DFT results

Calculations on a surface Mo atom (bonded to 10 Mo, and to C of the adsorbate; 0.1 Å above the adsorbate-free surface's top heavy atom; one of 2 alike) beside intact adsorbed 3-hexyne on pristine Mo(110) (adsorbed at a surface density of 0.89 × 10¹⁴ per cm²) with r²SCAN+rVV10 yield a shortest bond length Mo-Mo of 2.71 Å, a longest bond length Mo-Mo of 3.15 Å and a bond length Mo-C (to the adsorbate) of 2.14 Å.